Crystal; Symmetry; System; Functional; Result; measured
HfSTe; R-3m, rhombohedral; under 6 GPa; r2SCAN+rVV10; "lattice constant a 3.682 Å; lattice constant c 36.05 Å; density 7.958 g/cm³; mean distance to the nearest neighbour 2.614 Å; shortest distance from Hf to its first shell of neighbours 2.498 Å; longest distance from Hf to its first shell of neighbours 2.498 Å"; -
chromium germanide Cr3Ge; Fm-3m, cubic; (111) plane strained biaxially by +0.5%; PBEsol; "lattice constant a 5.768 Å; density 7.913 g/cm³; mean distance to the nearest neighbour 2.482 Å; shortest distance from Ge to its first shell of neighbours 2.487 Å; longest distance from Ge to its first shell of neighbours 2.501 Å; strain normal to the (111) plane -0.343 %"; unstrained Cr3Ge (cubic, Pm-3n): density = 7.68 g/cm³ (theoretical)
Fe3Ir3Co8 intermetallic; Cmmm, orthorhombic; under uniaxial strain of -3% in the [010] direction; PBEsol; "lattice constant a 3.636 Å; lattice constant b 24.08 Å; lattice constant c 3.608 Å; density 12.78 g/cm³; mean distance to the nearest neighbour 2.447 Å; shortest distance from Ir to its first shell of neighbours 2.505 Å"; -
PtPd2Zn6; C2/m; -0.75% biaxial strain in the (001) plane; r²SCAN; "lattice constant a 8.867 Å; lattice constant b 3.842 Å; lattice constant c 8.028 Å; density 10.57 g/cm³; mean distance to the nearest neighbour 2.580 Å; shortest distance from Pd to its first shell of neighbours 2.565 Å"; -
ordered Ge0.8Si0.2C; Cm, monoclinic; under uniaxial strain of +1% in the [010] direction; r²SCAN; "lattice constant a 16.97 Å; lattice constant b 3.179 Å; lattice constant c 4.579 Å; density 5.285 g/cm³; mean distance to the nearest neighbour 1.846 Å; shortest distance from Ge to its first shell of neighbours 1.972 Å"; -
LiH2I; P21/m; +0.75% biaxial strain in the (001) plane; rev-vdW-DF2; "lattice constant a 4.154 Å; lattice constant b 4.169 Å; lattice constant c 9.331 Å; density 2.792 g/cm³; mean distance to the nearest neighbour 1.771 Å; shortest distance from H to its first shell of neighbours 0.766 Å"; -
Zr2Fe2GeSb; I-42d; spins alternating (001) planes; r²SCAN; "lattice constant a 6.109 Å; lattice constant c 12.16 Å; density 7.152 g/cm³; mean distance to the nearest neighbour 2.607 Å"; -
IrNiCu2Ag3 intermetallic; Cm, monoclinic; -; r²SCAN; "lattice constant a 9.366 Å; lattice constant b 2.697 Å; lattice constant c 7.867 Å; density 11.73 g/cm³; mean distance to the nearest neighbour 2.571 Å; β of the conventional cell 90.94 °"; -